Task: estimate the SevenNet-l3i5 (machine-learned potential) result for a neutral Hf vacancy (VHf) in Tl2PbHfSe4 (thallium lead hafnium selenide) (#15) (32-atom cell, from the pure elements).
Answer: formation enthalpy 5.39 eV

Q: What does SevenNet-l3i5 (machine-learned potential) give for neutral antisite S on the Te sublattice (STe) in ordered ScTe0.5S0.5 (#160) (28-atom cell, from the pure elements)?
A: The formation enthalpy is -0.78 eV.

Q: What does DFT (PBEsol) give for a neutral Co vacancy (VCo) (next to 10 Co and 2 Ir) in Ir-Co compound IrCo7 (#225) (32-atom cell, Ir-rich)?
A: The formation enthalpy is 2.09 eV.

Q: What does MACE-MPA-0 (machine-learned potential) give for a neutral Ni vacancy (VNi) (site 1 of 5) in ordered Ni2Ge0.75Si0.25 (#44) (36-atom cell, from the pure elements)?
A: The formation enthalpy is 0.03 eV.

Task: estimate the r2SCAN meta-GGA result for a neutral F vacancy (Vac_F) in NaSrVF6 (sodium strontium vanadium fluoride) (#149) (27-atom cell, from the pure elements).
Answer: formation enthalpy 5.83 eV

Task: estimate the HSE06 hybrid DFT result for neutral antisite Ni on the Ti sublattice (NiTi) in TiCo2NiSi2 (titanium cobalt nickel silicide) (#31) (24-atom cell, from the pure elements) (remark: doubtful: it includes the strain energy of another functional's geometry).
Answer: formation enthalpy 1.28 eV

Q: What does SevenNet-0 (machine-learned potential) give for a neutral Ga vacancy (VGa) in Sr3TaGa2O9 (strontium tantalum gallium oxide) (#164) (30-atom cell, from the pure elements)?
A: The formation enthalpy is 8.69 eV.

Task: estimate the DFT (PBEsol) result for a neutral Ni vacancy (VNi) (site 2 of 3) in La4Ni3Sb8 (lanthanum nickel antimonide) (#115) (30-atom cell, from the pure elements).
Answer: formation enthalpy 0.31 eV